First-principles data

formula & symmetry & case & functional & remark & average electron effective mass [mₑ] & observed \\
\hline
triclinic SrAu₂SnSe₃S & P1, #1 & - & DFT-PBEsol & doubtful & 0.40 & - \\
tetragonal Ru₂Si₃ & P-4c2, #116 & - & DFT-r2SCAN & - & 1.37 & Ru2Si3 (orthorhombic, Pbcn): electron mass = 3.9 m_e (derived from temperature dependence of transport, Hall mobility and Seebeck) \\
monoclinic Ga₃Al₂N₂P₃ & Cm, #8 & - & HISS & - & 0.34 & - \\
hexagonal BiTeCl & P6₃mc, #186 & two-dimensional structure, 3 layers & DFT (LDA) & - & 0.27 & - \\